Computed values

Task: estimate the ωB97M-V//r²SCAN+rVV10 result for a full inhibitor layer of (dimethylamino)dimethyl(octyl)silane (bound by SiMe2(nOct)(NMe2) + H* → SiC10H23* + C2H7N) on a-HfO₂ (6.7 OH/nm²) (lateral cell area 1.19 nm², 2.5 molecules per square nanometre) (remark: r2SCAN+rVV10 missed its lab check on layers' densities and losses; one patch of a glass that a learned potential made; sensitive to the site; this layer may not form).
Answer: mean reaction energy per molecule -1.33 eV

Q: What does optB88-vdW//r²SCAN+rVV10 give for a full inhibitor layer of pinacolborane (bound by HBpin → BC6H12O2* + ½ H2) on pristine Ru(0001) (lateral cell area 1.57 nm², 2.5 molecules per square nanometre) (remark: r2SCAN+rVV10 missed its lab check on layers' densities and losses)?
A: The mean reaction energy per molecule is -1.26 eV.

Q: What does RPBE//r²SCAN+rVV10 give for a full inhibitor layer of phenol (bound by phenol → C6H5O* + ½ H2) on pristine (100) surface of TiN (lateral cell area 1.78 nm², 5.6 molecules per square nanometre) (remark: r2SCAN+rVV10 missed its lab check on layers' densities and losses; its electronic state is in doubt)?
A: The mean reaction energy per molecule is 0.02 eV.

Q: What does RPBE//r²SCAN+rVV10 give for a full inhibitor layer of acetic acid (bound by AcOH → C2H3O2* + ½ H2) on bare TaN(100) (cubic, distorted) (lateral cell area 1.54 nm², 5.2 molecules per square nanometre) (remark: r2SCAN+rVV10 missed its lab check on layers' densities and losses; its electronic state is in doubt; r2SCAN+rVV10's magnetism here may be an artefact)?
A: The mean reaction energy per molecule is -2.11 eV.

Task: estimate the RPBE//r²SCAN+rVV10 result for a full inhibitor layer of (tert-butyl)(dimethylamino)dimethylsilane (bound by SiMe2(tBu)(NMe2) → SiC8H20N* + ½ H2) on pristine W(110) (lateral cell area 1.48 nm², 2.0 molecules per square nanometre) (remark: r2SCAN+rVV10 missed its lab check on layers' densities and losses; its electronic state is in doubt).
Answer: mean reaction energy per molecule 1.06 eV

Task: estimate the RPBE//r²SCAN+rVV10 result for a full inhibitor layer of benzenethiol (bound by PhSH → C6H5S* + ½ H2) on pristine Mo(110) (lateral cell area 1.54 nm², 2.0 molecules per square nanometre) (remark: r2SCAN+rVV10 missed its lab check on layers' densities and losses).
Answer: mean reaction energy per molecule -2.49 eV

Task: estimate the RPBE//r²SCAN+rVV10 result for a full inhibitor layer of (dimethylamino)trimethylsilane (bound by SiMe3(NMe2) → SiC5H14N* + ½ H2) on pristine Rh(111) (lateral cell area 0.99 nm², 2.0 molecules per square nanometre) (remark: r2SCAN+rVV10 missed its lab check on layers' densities and losses; its electronic state is in doubt).
Answer: mean reaction energy per molecule 1.60 eV